DFT results

formula & symmetry & theory & result \\
\hline
rhombohedral W2CrSe2S4 & R3m & r2SCAN+rVV10 & bulk over shear modulus 1.50; longitudinal sound speed 3.78 km/s; transverse sound speed 2.25 km/s; mean sound speed 2.49 km/s; Debye temperature 279 K; minimum lattice thermal conductivity 0.65 W/(m K) \\
rhombohedral ordered LaSb0.5As0.5 & R-3m & r2SCAN+rVV10 & shear modulus 38.1 GPa; Young's modulus 95.2 GPa; Poisson ratio 0.25; density 6.15 g/cm³; hydrostatic bulk modulus 63.8 GPa; universal anisotropy index 1.1 \\